r2SCAN+rVV10 gives Ni5 Pd2 Pt1 (space group Pmm2) a near-Fermi-level density of states (DOS, window half-width ≈ 0.4 eV) of 1.131 states/eV per atom, a spin polarisation near the Fermi level of -72.07 % and a maximum local spin moment of 0.934 μ_B.

HSE12 predicts that the (001) surface of BaTeSe2 (space group C2/c) (3.6 Å film) (remark: doubtful: it includes the strain energy of another functional's geometry) has a γ<sub>surf</sub> of 0.17 J m⁻².

GGA-PBEsol predicts that Pd9 Pt1 Zn2 (space group P4/mmm) has a near-Fermi-level density of states (DOS, window half-width ≈ 0.4 eV) of 1.102 states/eV per atom.

r²SCAN predicts that Ga3 In2 Ni1 Y3(10-10) surface (space group P-62m) (film thickness 18.4 Å) has an average nearest-neighbour interatomic distance of 2.734 Å, a distance between the top and bottom atomic planes of the slab of 17.09 Å and a smallest interatomic separation of 2.602 Å.

r2SCAN+D3(BJ) predicts that Sb<sub>Se</sub> (next to 3 Cu and 1 Ta) in ordered Cu<sub>3</sub>Ta<sub>0.5</sub>Nb<sub>0.5</sub>Se<sub>4</sub> (space group I-4m2) (sublattice concentration 1/16) (remark: doubtful: it includes the strain energy of another functional's geometry) has an energy of substitution of 2.12 eV.

GGA-PBEsol gives V<sub>Y</sub>[0] in Al1 In1 Sc1 Y1 (space group F-43m) (simulation box of 32 atoms) a near-Fermi-level density of states (DOS, window half-width ≈ 0.4 eV) of 0.610 states/eV per atom.

GGA-PBEsol gives Al6 As5 N1 (space group P31m) a directionally averaged hole effective mass (harmonic mean) of 0.299 m_0, an arithmetic mean of the Voigt and Reuss shear moduli of 43.01 GPa, a Young's modulus (Voigt–Reuss–Hill average) of 110.3 GPa, an ω<sub>max</sub>(Γ) of the simulation cell of 590.3 cm⁻¹, a median energy of optical excitations of 4.249 eV and a mixing enthalpy with respect to P63mc AlN and P63mc AlAs of 92.09 meV atom⁻¹.

mBEEF gives Zn substituting for Cu in stannite Cu2CdSiTe4 (space group I-42m) (1 in 8) (remark: doubtful: it includes the strain energy of another functional's geometry) an energy of substitution of 0.37 eV.

optB88-vdW predicts that a neutral Pb vacancy (site 1 of 4) in Pb7Se6Te (space group R-3m) (42-atom cell, from the pure elements) (remark: doubtful: it includes the strain energy of another functional's geometry) has a formation enthalpy of 2.28 eV.

r²SCAN gives Cd<sub>Pd</sub> (next to 4 Hf and 8 Pd) in Hf1 Pd6 Sc1 (space group P4/mmm) (sublattice concentration 1/24) (remark: doubtful) an energy of substitution of 0.81 eV.

HSE06 gives Cd substituting for Sn in Ti4CoSn (space group P4/mcc) (1 in 4) a near-Fermi-level density of states (DOS, window half-width ≈ 0.4 eV) of 0.833 states/eV per atom.

r²SCAN predicts that Cs2GeBr3Cl2I (space group Cm) has a B<sub>0</sub> of 11 GPa.

HSE06 predicts that In<sub>K</sub>[0] in As2 In1 K2 Na1 (space group C2/c) (24-atom cell, chemical potentials of the pure elements) (remark: doubtful: it includes the strain energy of another functional's geometry) has a formation enthalpy of 1.39 eV.

r²SCAN gives Si substituting for Sn (5-fold site) in Ba2Pd4AuSn3 (space group P-4m2) (16.7% Si) a cell length a of 4.722 Å, a lattice parameter c of 10.53 Å, an average distance from the dopant site to its 5 nearest neighbors of 2.395 Å and an atomic volume change ΔΩ/Ω<sub>0</sub> of -2.681 %.

r²SCAN gives Ti<sub>i</sub>[0] in Pt3 Ti2 Zr3 (space group P6<sub>3</sub>/mcm) (simulation box of 32 atoms) a maximum host-atom displacement of 1.894 Å.

LDA predicts that Cl1 Cs1 O3(11-20) surface (space group R3m) (film thickness 12.7 Å) has an electron affinity of 1.36 eV.

GGA-PBEsol gives a sheet of Sn2TeSe6 an electron affinity of 5.04 eV.

HSE06 gives Ag2 O3 S1(001) surface (space group P2<sub>1</sub>/c) (film thickness 9.4 Å) a computed E<sub>g</sub> (direct) of 4.327 eV. As measured, bulk Ag2 O3 S1 (P21/c) has an optical gap of 3.31 eV (powder, UV-vis diffuse reflectance).

HSE06 gives ordered In<sub>0.25</sub>Al<sub>0.75</sub>As<sub>0.75</sub>Sb<sub>0.25</sub> (space group Cm) a computed band-gap energy of 1.50 eV.

GGA-PBEsol gives Al5 Ni1 Pd1 Sr1 (space group Imm2) (remark: without LO-TO splitting) a highest optical phonon frequency at Γ of 431 cm⁻¹.

HSEsol+SOC gives an ultrathin sheet of Pt3 S2 Se6 Sn1 (remark: doubtful) an electron affinity of 4.46 eV.

r²SCAN predicts that the (010) surface of HfZrGe2 (space group Pmc21) (10.7 Å film) has an average nearest-neighbour interatomic distance of 2.660 Å, a distance between the top and bottom atomic planes of the slab of 9.855 Å and a smallest interatomic separation of 2.574 Å.

r²SCAN predicts that As2 Pd8 Pt1 (space group C2/m) has a formation energy per atom of -0.24 eV atom⁻¹.

r²SCAN gives Co1 Mo2 Ni1 Si2(11-20) surface (space group R3m) (film thickness 3.9 Å) an average nearest-neighbour interatomic distance of 2.276 Å, a distance between the top and bottom atomic planes of the slab of 2.065 Å and a smallest interatomic separation of 2.204 Å.